Computed values

Calculations on tetragonal Al<sub>2</sub>CuIr<sub>2</sub>Ti<sub>2</sub>Mg in P-4m2 with r²SCAN (remark: metallic, and in good metals electrons carry most of the heat) yield a bulk over shear modulus of 2.41, a longitudinal sound speed of 5.52 km/s, a transverse sound speed of 2.85 km/s, a mean sound speed of 3.19 km/s, a Debye temperature of 390 K and a minimum lattice thermal conductivity of 1.1 W/(m K).

With r²SCAN, we obtain for NbMnFeGa in F-43m (remark: metallic, and in good metals electrons carry most of the heat) a bulk over shear modulus of 2.66, a longitudinal sound speed of 5.24 km/s, a transverse sound speed of 2.62 km/s, a mean sound speed of 2.94 km/s, a Debye temperature of 360 K and a minimum lattice thermal conductivity of 0.99 W/(m K).

Calculations on orthorhombic calcium vanadium boride CaV<sub>2</sub>B<sub>6</sub> in Immm with r²SCAN (remark: metallic, and in good metals electrons carry most of the heat) yield a bulk over shear modulus of 1.20, a longitudinal sound speed of 10.5 km/s, a transverse sound speed of 6.63 km/s, a mean sound speed of 7.30 km/s, a Debye temperature of 1020 K and a minimum lattice thermal conductivity of 2.9 W/(m K).

With r²SCAN, we obtain for orthorhombic scandium platinum nitride Sc<sub>3</sub>PtN in Pnma (remark: metallic, and in good metals electrons carry most of the heat) a bulk over shear modulus of 2.54, a longitudinal sound speed of 5.46 km/s, a transverse sound speed of 2.78 km/s, a mean sound speed of 3.11 km/s, a Debye temperature of 364 K and a minimum lattice thermal conductivity of 0.95 W/(m K).

With r2SCAN+U, we obtain for monoclinic VKHSe<sub>2</sub>O<sub>7</sub> in P2<sub>1</sub>/m a bulk over shear modulus of 1.66, a longitudinal sound speed of 4.32 km/s, a transverse sound speed of 2.50 km/s, a mean sound speed of 2.77 km/s, a Debye temperature of 344 K and a minimum lattice thermal conductivity of 0.90 W/(m K).

With r²SCAN, we obtain for monoclinic TaRbO<sub>3</sub> in C2/m a bulk over shear modulus of 2.62, a longitudinal sound speed of 4.29 km/s, a transverse sound speed of 2.16 km/s, a mean sound speed of 2.42 km/s, a Debye temperature of 282 K and a minimum lattice thermal conductivity of 0.73 W/(m K).

Calculations on monoclinic intermetallic Sr<sub>2</sub>PtCu in P2<sub>1</sub>/m with r²SCAN (remark: metallic, and in good metals electrons carry most of the heat) yield a bulk over shear modulus of 1.87, a longitudinal sound speed of 3.28 km/s, a transverse sound speed of 1.83 km/s, a mean sound speed of 2.04 km/s, a Debye temperature of 202 K and a minimum lattice thermal conductivity of 0.43 W/(m K).

Calculations on monoclinic ordered Sr<sub>3</sub>BiSb<sub>0.5</sub>P<sub>0.5</sub> in P2<sub>1</sub>/c with r2SCAN+rVV10 yield a bulk over shear modulus of 2.14, a longitudinal sound speed of 3.29 km/s, a transverse sound speed of 1.77 km/s, a mean sound speed of 1.97 km/s, a Debye temperature of 173 K and a minimum lattice thermal conductivity of 0.33 W/(m K).